Calculated properties

BGe11N16 in No. 1 / PBEsol+D3 / calculated widest band gap in the vicinity of the Fermi level: 2.523 eV / calculated E_gap (HOMO-LUMO): 0.000 eV
RuFeTe4 in No. 10, S on the Te site (S_Te) (3-fold site), 1 of 16 replaced / HSE06 / calculated widest band gap in the vicinity of the Fermi level: 1.133 eV / calculated E_gap (HOMO-LUMO): 1.133 eV